Calculated properties

ordered Hf0.125Ti0.875Si [Cm] | LDA | average DOS within approximately ±0.4 eV of the Fermi level: 0.382 states/eV per atom
scandium orthoaluminate perovskite [Pnma], +3% [001] uniaxial strain | PBEsol (remark: doubtful: the differences between the cells may be largely numerical noise or rounding) | directionally averaged hole effective mass (harmonic mean): 1.058 m_0
ordered Si0.5Sn0.5 [C2/c] | r2SCAN | E_f: 0.21 eV atom⁻¹
ordered Sc0.5In0.5N [R-3m] | r2SCAN (remark: doubtful: it includes the strain energy of another functional's geometry) | E_f: -1.03 eV atom⁻¹
KLi2AuO2 [Ama2] | PBE | energy per atom referenced to the I4mm atomic arrangement: 160.0 meV/atom | directionally averaged hole effective mass (harmonic mean): 0.789 m_0
CaPtF6 [R-3] | PBE | calculated energy band gap: 2.54 eV
zinc-blende AlP [F-43m] | rSCAN | directionally averaged hole effective mass (harmonic mean): 0.362 m_0
ordered W0.5Mo0.5S1.5Te0.5 [Imm2], ε_biax = -2.25% in the (010) plane | PBE+D3(BJ) | E_strain: 15.94 meV/atom | mean in-plane stress (negative in compression): -5.947 GPa